| Crystal | Symmetry | Case | Theory | Remark | Result |
|---|---|---|---|---|---|
| monoclinic zirconium dioxide | P2_1/c | O self-interstitial (O(i)), charge -1, spin 1/2, about C1 symmetry, nucleus: Zr with 7 O at 2.06 to 2.29 Å, 3.19 Å from the atom with the most spin | PBEsol on HSE06 geometries | this charge is never the stable one; the isotropic part lacks core polarization | axial hyperfine parameter b of ⁹¹Zr (defined by A∥ = a + 2b) 0.19 MHz |
| wurtzite cadmium selenide | P6_3mc | La replacing Cd (LaCd) | r²SCAN+rVV10 with HSE06 band edges + a hydrogenic model with r²SCAN's band mass | spin-orbit coupling matters here, and is left out; less sure for a partly filled d or f shell; this method missed its lab check | (1+/0) donor level above the valence band 1.57 eV; (1+/0) donor level below the conduction band 0.02 eV |